When Mg2HgTeSSe (space group Pm) is calculated with MACE-MPA-0 (machine-learned potential), the energy of mixing from HgMg2S2Se and HgMg2Te2Se in the P3m1 structure is 13.38 meV/atom.